First-principles data

At the r²SCAN level, the (311) surface of Zr5S2 (C2/c) shows a work function of 3.32 eV.

At the r²SCAN level, Ni3Sn-type Ti$_3$In(10-10) shows a work function of 4.22 eV.

According to r²SCAN, the (110) surface of KAg9Zn2 (I41/amd) has a work function of 3.61 eV.

At the r²SCAN level, Mn$_2$Ga$_5$(310) (P4/mbm) shows a work function of 4.36 eV.

According to r²SCAN, MnPd$_2$(013) (Pnma) has a work function of 4.63 eV.

At the r2SCAN+rVV10 level, the (102) surface of AgCu2SbTe4 (I-42m) shows a work function of 5.20 eV.

At the r²SCAN level, the (001) surface of CaCo5P3 (Cmcm) shows a work function of 3.09 eV.

At the r²SCAN level, Sr$_3$Ti$_2$O$_6$(103) (I4/mmm) shows a work function of 2.49 eV.